First-principles data

formula; case; theory; remark; vacuum work function [eV]
Sn2HfTe4Se2; nanosheet; DFT (PBEsol); -; 5.2
PbSnSe2Te; nanosheet; rVV10; doubtful; 5.9
NiSe; sheet, +2% biaxial strain in its plane; DFT-LDA; -; 4.8
VPtS2Se2; sheet; r2SCAN+rVV10; -; 5.9
GeBi2Se2Te2; sheet, +1% uniaxial strain in its plane, at right angles to a shortest lattice vector; optB88-vdW; doubtful; 4.7
TiSSe; nanosheet; DFT (PBEsol); doubtful; 5.4
Ta2PdS6; nanosheet, under an in-plane biaxial strain of +1.5%; WC; -; 5.6
TiGePTe2; nanosheet, under an in-plane biaxial strain of +1%; r2SCAN meta-GGA; doubtful; 5.1